- YNiAl4Ge2 (R-3m): DFT-LDA (remark: doubtful: it includes the strain energy of another functional's geometry) enthalpy of formation -0.54 eV per atom
- YReFe4 (F-43m): GGA-PBEsol enthalpy of formation 0.13 eV per atom
- Ta4Mo3 (I4/mmm): r2SCAN-L enthalpy of formation -0.17 eV per atom
- Y2Pt (Pnma): r²SCAN enthalpy of formation -1.03 eV per atom
- LaRuAuGa2 (P4/nmm): WC (remark: doubtful: it includes the strain energy of another functional's geometry) enthalpy of formation -0.50 eV per atom
- Cd5BeS3Se3 (P3m1): GGA-PBEsol enthalpy of formation -0.58 eV per atom
- ordered ZrVS3.5Se0.5 (Cm): GGA-PBEsol enthalpy of formation -1.15 eV per atom
- HfCuIr2Co2Al2 (P-4m2): r²SCAN (remark: doubtful: it includes the strain energy of another functional's geometry) enthalpy of formation -0.57 eV per atom
- NbVIr10 (C2/m): r²SCAN enthalpy of formation -0.37 eV per atom
- VNiBi (P6_3/mmc): r²SCAN (remark: not the ground state; doubtful) enthalpy of formation 0.22 eV per atom
- Ta3PdAu2 (P4/mmm): SOGGA11 enthalpy of formation -0.21 eV per atom
- WIr5Al4 (P4/mmm): PET-OMat-S (machine-learned potential) enthalpy of formation -0.80 eV per atom
- W2CrMn (Fm-3m): rev-vdW-DF2 enthalpy of formation 0.06 eV per atom
- Ba2MgAg3Sn4 (P-4m2): r²SCAN enthalpy of formation -0.45 eV per atom
- Ba2RuZnN (P4/mmm): r2SCAN+SOC enthalpy of formation -0.33 eV per atom
- YAuOS (Cmme): GGA-PBEsol enthalpy of formation -2.01 eV per atom
- CaMg5Ga2 (Immm): r²SCAN enthalpy of formation -0.21 eV per atom
- Ni5GeAs (P4/mmm): DFT-LDA (remark: doubtful: it includes the strain energy of another functional's geometry) enthalpy of formation -0.26 eV per atom
- Co2PdSi2 (P4/mbm): HSE (remark: doubtful: it includes the strain energy of another functional's geometry) enthalpy of formation -0.36 eV per atom
- Tl3SbBr6 (Fm-3m): DFT-LDA (remark: doubtful: it includes the strain energy of another functional's geometry) enthalpy of formation -0.78 eV per atom
- RePt6Zn (P4/mmm): SevenNet-0 (machine-learned potential) enthalpy of formation -0.21 eV per atom
- Rh2CuAl3 (P4/mmm): SCAN (remark: doubtful: it includes the strain energy of another functional's geometry) enthalpy of formation -0.99 eV per atom
- LaTi2BiO6 (I4mm): GGA-PBEsol enthalpy of formation -2.58 eV per atom
- WTiSeS3, two-dimensional (2D) nanosheet: GGA-PBEsol enthalpy of formation -0.93 eV per atom
- Hf4Ru5Li (P4/mmm): MACE-MPA-0 (machine-learned potential) enthalpy of formation -0.58 eV per atom
- Zn2Gd (Fd-3m): PET-OMat-S (machine-learned potential) enthalpy of formation -0.37 eV per atom
- Hf3Zr3AgSb2 (P-62m): PET-OMat-S (machine-learned potential) enthalpy of formation -0.38 eV per atom
- Fr2KI3 (P-3m1), P3m1 configuration, 33% heteroatomic pairs: PET-MAD-S 1.6+D3(BJ) (machine-learned potential) enthalpy of formation -1.87 eV per atom
- Sr2LuFeO6 (Fm-3m): WC (remark: not the ground state; doubtful: it includes the strain energy of another functional's geometry) enthalpy of formation -2.78 eV per atom
- Ti2Mo2Ru (I4/mmm): HSE (remark: doubtful: it includes the strain energy of another functional's geometry) enthalpy of formation -0.52 eV per atom
- Ti2Nb3Cu5 (P4/mmm): r²SCAN enthalpy of formation 0.03 eV per atom
- In2Al4N3Sb3 (P3m1): N12 enthalpy of formation -0.15 eV per atom